Formula; System; Functional; Remark; ¹⁷O quadrupole coupling C_Q (eQV_zz/h) [MHz]
amorphous ternary oxide containing indium and zinc in a mole ratio of 1 to 2; O atom (bonded to 4 Zn at 1.93 to 2.03 Å), defect-free, quenched sample 6; r²SCAN with semicore states; "such values missed their lab check; a learned potential made the glass; the sign means little, as η is near 1"; 1.73